the CNH/Cu(111) adsorption system was studied in RPBE//rev-vdW-DF2 (remark: the same calculation in rev-vdW-DF2 missed its lab check), where its E<sub>f</sub> [CH<sub>4</sub>(g)/NH<sub>3</sub>(g)/H<sub>2</sub>(g) reference] equals 3.20 eV.
The reaction O-H* + MoO2(acac)2 → O-MoO(OH)(acac)2* (MoO2(acac)2 = bis(acetylacetonato)dioxomolybdenum) on amorphous Ta<sub>2</sub>O<sub>5</sub> with 4.7 OH/nm² (1.27 nm² supercell) was studied in ωB97M-V//r2SCAN+rVV10 (remark: not checked against measurements; one patch of a glass that a learned potential made; the slab has a lower form), where its reaction energy before product desorption, relative to the separated reactants equals -0.78 eV.
Within r2SCAN ΔSCF on HSE06 geometries, an O atom (bonded to 3 Al at 1.83 to 1.89 Å; 2.7 Å from the defect's centre; 1.3 Å into the amorphous Al2O3 from the interface) at Sn on Ga's site with added H (charge +2; 0.5 Å into the amorphous InGaZnO4 from the interface) in a stack of amorphous Al2O3 on amorphous InGaZnO4 (remark: atoms' shifts narrowly missed their lab check; one small model of the interface; includes a wider rearrangement of the stack; atoms move off their sites; the band offset between the layers probably has the wrong sign) is found to have an O 1s CLS vs. mean BE inside defect-free a-InGaZnO<sub>4</sub> of 0.17 eV.
An Al atom occupying a B lattice site in c-BN (zero net charge) was studied in DFT (r2SCAN), where its diagonal element of the isotropic on-site force-constant matrix of Al equals 39.0 eV/Å².
the unimolecular decomposition of SO<sub>2</sub>F(g) to SOF(g) and O(g) was studied in ωB97M-V//ωB97X-D3(BJ) (remark: not checked against measurements), where its bond dissociation energy D_0 equals 3.59 eV.
the gas-phase reaction W(NEtMe)6 + H2O → W(NEtMe)5(OH) + HNEtMe was studied in transition-state theory on r2SCAN-D4//PBE0-D3(BJ) (remark: not checked against measurements; the barrier from the reactants' complex may be much higher), where its log10 k<sub>eff</sub> (s⁻¹) per molecule at 100 Pa co-reactant pressure and 200 °C equals -18.2, its log10 k<sub>eff</sub> (s⁻¹) per molecule at 100 Pa co-reactant pressure and 300 °C equals -14.8 and its log10 k<sub>eff</sub> (s⁻¹) per molecule at 100 Pa co-reactant pressure and 400 °C equals -12.4.
Within DFT (PBEsol), CsCl-type YMg (after r2SCAN structural relaxation) is found to have a ρλ at constant λ of 11.7 ×10⁻¹⁶ Ω m².
Within scalar-relativistic r2SCAN, an isolated neutral Sc–Kr atom pair (most stable electronic state found, plus sign indicates excess positive charge on the Kr side) is found to have an electric dipole moment at an internuclear distance of 2 Å of 2.62 D, an electric dipole moment at an internuclear distance of 2.2 Å of 3.50 D, an electric dipole moment at an internuclear distance of 2.4 Å of 3.93 D, an electric dipole moment at an internuclear distance of 2.6 Å of 2.87 D, an electric dipole moment at an internuclear distance of 2.8 Å of 2.57 D and an electric dipole moment at an internuclear distance of 3 Å of 2.17 D.
Ru self-diffusion along the Σ13 (31-40)[0001] symmetric tilt grain boundary in hcp Ru was studied in DFT (PBEsol) (remark: the same calculation in r2SCAN missed its lab check), where its Ru vacancy migration energy along [0001] equals 1.18 eV, its Ru vacancy migration energy along [5-720] equals 1.34 eV and its diffusion barrier of the Ru self-interstitial along [0001] equals 0.53 eV.
A Cl atom (bonded to Si; Cl-Si 2.04 Å; one of 4 alike) of intact adsorbed Si2Cl6 on amorphous Si<sub>3</sub>N<sub>4</sub> with NH<sub>2</sub> and NH surface densities of 4.3 and 4.3 nm⁻², respectively (coverage = 0.86/nm2) was studied in r2SCAN on r2SCAN+rVV10 geometries (remark: one small patch, and a learned potential made the glass; the surface is metastable, as it has a lower form), where its ground-state Bader charge of Cl equals -0.73 e, its final-state partial charge on Cl from Bader analysis, including the charge of the core hole equals 0.03 e, its adsorbate's uptake of Bader electrons in response to core ionisation (overstates the charge transfer) equals 0.12 and its spread of initial-state Cl 2p3/2 binding-energy shifts over like sites (maximum minus minimum) equals 0.65 eV.
gaseous acac (name: the neutral radical of the acetylacetonato ligand) was studied in ωB97X-D3(BJ), where its lowest Hirshfeld spin population on one C atom that bears no H equals 0.00, its highest Hirshfeld spin population on one C atom that bears no H equals 0.01, its Hirshfeld ρ<sub>s</sub> per O atom equals 0.20 and its Hirshfeld spin population on the CH group equals 0.59.
Within r2SCAN+rVV10, 3R-stacked bilayer WS<sub>2</sub> (AbA BcB) (0.5 GPa out-of-plane compression, bottom-to-top site notation, anions capitalized) (remark: not checked against measurements) is found to have an E<sub>VBM</sub>(Γ) − E<sub>vac</sub> (top side) of -5.518 eV, a fraction of the VBM probability density in layer 1 from the bottom of 46 %, a fraction of the VBM probability density in layer 2 from the bottom of 54 %, a CBM at K vs. vacuum (top surface) of -4.055 eV, a contribution of layer 1 from the bottom to the conduction band minimum of 100 % and a contribution of layer 2 from the bottom to the conduction band minimum of 0.00 %.
Ir in Fm-3m (under (111)[1-10] shear, all other stress components relaxed) was studied in DFT (r2SCAN), where its relative volume change at 1.4% shear strain equals 0.0 %, its relative volume change at 3.5% shear strain equals 0.1 %, its relative volume change at 7% shear strain equals 0.3 % and its relative volume change at 10.5% shear strain equals 0.6 %.
CH<sub>2</sub>C(O)CHC(CH<sub>2</sub>)O* on O-precovered Rh(111), 6.0 O nm⁻² (surface cell area 1.01 nm²) was studied in rev-vdW-DF2, where its nearest-neighbour C_ads–Rh_surf distance equals 2.13 Å, its nearest-neighbour O_ads–Rh_surf distance equals 2.06 Å, its d<sub>max</sub>(C-C) within the adsorbate equals 1.47 Å and its longest C-O bond length in the adsorbate equals 1.32 Å.
Within ωB97M-V/C-PCM//B3LYP-D4 with no outer waters, [YF<sub>2</sub>(H<sub>2</sub>O)<sub>6</sub>]⁺(aq) + F⁻(aq) ⇌ [YF<sub>3</sub>(H<sub>2</sub>O)<sub>4</sub>](aq) + 2 H<sub>2</sub>O (remark: the same calculation in ωB97M-V/SMD missed its lab check) is found to have a log10 of the stability constant at 25 °C of 15.5.
an isolated neutral N–Te atom pair (most stable electronic state found, plus sign indicates excess positive charge on the Te side) was studied in scalar-relativistic r2SCAN, where its electric dipole moment at an internuclear distance of 0.15 Å equals -1.46 D, its electric dipole moment at an internuclear distance of 0.2 Å equals -1.86 D, its electric dipole moment at an internuclear distance of 0.25 Å equals -2.35 D, its electric dipole moment at an internuclear distance of 0.3 Å equals -2.75 D, its electric dipole moment at an internuclear distance of 0.35 Å equals -3.51 D and its electric dipole moment at an internuclear distance of 0.4 Å equals 2.32 D.